Compound; Space group; System; Theory; Calculated band gap [eV]
rhombohedral Al2 B1 Ga2 P5; #160; under biaxial strain of +0.5% in the (10-10) plane; PBEsol; 0.8